r²SCAN+SOC run on SrCa3Ag6In2 (#160) finished: volume per atom = 23.4 Å^3/atom
hybrid DFT (HSE06) run on NaCdIrH6 (F-43m) finished: theoretical E_g (direct) = 4.899 eV
DFT (r2SCAN) run on GaAlN2 (#8) finished: volume per atom = 10.9 Å^3/atom
r²SCAN+rVV10 run on CuF2 (#64) finished: net magnetic moment μ = 0.33 μB per atom
rSCAN run on V4CoZn (#123) finished: mean density of states in a window of roughly ±0.2 eV centred on E_F = 1.088 states/eV per atom
HISS run on Cu2MnGeS2Te2 (#42) finished: largest local magnetic moment (spin contribution) = 4.555 Bohr magnetons
MACE-MPA-0 (machine-learned potential) run on SrCu2O3 (Pmmn), -1.5% uniaxial strain along [001] (remark: without LO-TO splitting) finished: highest optical phonon frequency at Γ = 558 cm-1
DFT-PBEsol run on Cd2Zn3SSe4 (R3m) (remark: doubtful) finished: average electronic part of the relative permittivity = 7.452, long-wavelength index of refraction (isotropic average) = 2.730
rVV10 run on LiMn3S4F2 (#164), uniaxial [11-20] strain of +2% finished: theoretical band gap E_g = 0.00 eV
DFT-PBEsol run on GaIn3Sb3As (#25) finished: Debye characteristic temperature from elastic data = 210.7 K
LDA (VWN) run on ZnRhCuSi (#216) finished: mean density of states in a window of roughly ±0.2 eV centred on E_F = 0.424 states/eV per atom, Fermi velocity averaged over the Fermi surface = 7.168 10⁵ m/s
DFT (r2SCAN) run on La2AlCd (#123) finished: D_calc = 5.967 g/cm³, mean nearest-neighbour distance = 3.325 angstrom, length of lattice vector a = 3.813 angstrom, c = 7.983 angstrom, average distance from the Al site to its 8 nearest neighbors = 3.294 angstrom